Calculated properties

[r2SCAN+rVV10] lone Ag atom adsorbed on Ta(110) with both in-plane lattice constants expanded by 3% (remark: the program warned about an electronic state): closest Ta separation at the diffusion saddle point (lowest-barrier hop) = 2.71 Å, adatom z coordinate at the saddle point of the easiest hop, with the clean surface's topmost atom at z = 0 = 2.21 Å, Bader charge in the transition state (TS) of the easiest hop = -0.41 e, Hirshfeld spin moment (absolute value) of the diffusing adatom at the top of the lowest hopping barrier = 0.00 Bohr magnetons